Task: estimate the DFT-HSE06 result for Ba8Y4CuMo3O24 in I4/m.
Answer: energy of formation -2.77 eV/atom

Task: estimate the the RPA on the volume (on r2SCAN's orbitals) result for WIr2 in Pnma.
Answer: volume by the RPA 14.70 Å³ per atom